First-principles data

Formula	Symmetry	Method	Universal anisotropic index
Ga3Ni4Ca2Si	#115	DFT-r2SCAN	1.1
Pt7Pd	#225	DFT-r2SCAN	0.22
BaSr4Zn	P4/mmm	DFT-r2SCAN	1.0
Al2Ir2NiCrZr2	#115	DFT-r2SCAN	0.63
Ba2Sn2Ge	C2/m	DFT-r2SCAN	5.8
FeCu4ZnAl2	P4/mmm	DFT-r2SCAN	6.3
AuV4C2As	#187	DFT-r2SCAN	0.03
V2Te3	#2	DFT-r2SCAN	0.28
TiNi2Al3	P4/mmm	DFT-r2SCAN	0.98
MnZn13	C2/m	DFT-r2SCAN	0.92
ZnSrSi2	#63	DFT-r2SCAN	0.47
Sn3AlIr4Y2	#115	DFT-r2SCAN	3.0
CuP2S6	C2/c	DFT-r2SCAN	3.5
ScZrP	Pnma	DFT-r2SCAN	0.46
Mg4Y5La	#123	DFT-r2SCAN	2.8
NbTiHf2O	#123	DFT-r2SCAN	0.79